r2SCAN on HSE06 geometries predicts that Li on In's site in bixbyite In2O3 (space group Ia-3) (charge -1, spin 1/2, on the In site with 6 O at a mean 2.19 Å, about C1 symmetry, nucleus: In with 6 O at 2.11 to 2.20 Å, 2.17 Å from the atom with the most spin) (remark: this charge is never the stable one) has an indium-115 quadrupole coupling constant eQV_zz/h of -141 MHz and a site spin magnetisation (Voronoi-cell integration) of -0.009 electrons.

r2SCAN on HSE06 geometries predicts that a substitutional Hf impurity at the In site next to the O self-interstitial in InGaZnO$_4$ (space group P2/m) (Ga and Zn ordered in rows, charge +2, spin 1/2, on the In site with 6 O at a mean 2.19 Å, about Cs symmetry, nucleus: In with 6 O at 2.16 to 2.24 Å, 4.76 Å from the atom with the most spin) has an indium-115 quadrupole coupling constant eQV_zz/h of 177 MHz and a site spin magnetisation (Voronoi-cell integration) of 0.000 electrons.